TiMg2 intermetallic (space group P6/mmm, No. 191) by DFT-HSE06 -> lowest optical phonon at the zone centre (negative if imaginary) 43.43 cm⁻¹
Mg2ScSn intermetallic (space group P4/mmm, No. 123), -1.2% biaxial strain in the (001) plane by WC -> lowest optical phonon at the zone centre (negative if imaginary) 142.4 cm⁻¹
Mg2Cd3Se2Te3 (space group Imm2, No. 44), at 2 GPa by DFT-r2SCAN -> lowest optical phonon at the zone centre (negative if imaginary) 28.04 cm⁻¹, mean electronic relative permittivity 5.998, long-wavelength refractive index (mean over directions) 2.449
Sr5Sb2OTe (space group P4/mmm, No. 123), on the lattice of Ba5Sb2OTe by DFT-HSE06 -> lowest optical phonon at the zone centre (negative if imaginary) -66.48 cm⁻¹